{"formula": "3C-CSi", "sg": "F-43m", "case": "substitutional In impurity at the C site (InC), q = +2, S = 3/2, without phonon–carrier scattering, n_def = 1×10²⁰ cm⁻³", "xc": "PBEsol (partly with r2SCAN force constants) + T-matrix and Boltzmann transport", "remark": "the same calculation in r2SCAN missed its lab check on dopants that give free carriers; the defect's scattering is probably a little low; leaves out scattering by the defect's spin or reorientation; may not be converged in the phonon mesh; from a small supercell, whose images affect the defect strongly", "lattice thermal conductivity at room temperature with defect scattering from force-constant changes only [W/(m K)]": 224}